4H-SiC, magnesium-on-silicon substitution next to a magnesium-on-silicon substitution, 4H polytype, charge 0, spin 2, on the hexagonal site of Si and the quasi-cubic site of Si, about C1 symmetry, nucleus: C with 3 Si at 1.84 to 1.86 Å and 1 Mg at 2.15 Å, 3.47 Å from the atom with the most spin, mean of 3 alike by DD-PBE0 on HSE06 geometries (remark: a state with opposed spins is lower; the ground state is unsure) → isotropic ¹³C hyperfine coupling constant 8.66 MHz, dipolar ¹³C hyperfine coupling constant T (A∥ = a_iso + 2T) 10.9 MHz, integrated spin magnetization in the atom's Voronoi volume 0.460 electrons
C (Fd-3m), Ag on C's site, charge -2, spin 1/2, about Cs symmetry, nucleus: C with 4 C at 1.52 to 1.55 Å, 2.31 Å from the atom with the most spin by DD-PBE0 on HSE06 geometries → isotropic ¹³C hyperfine coupling constant 29.1 MHz, dipolar ¹³C hyperfine coupling constant T (A∥ = a_iso + 2T) 2.90 MHz, integrated spin magnetization in the atom's Voronoi volume 0.025 electrons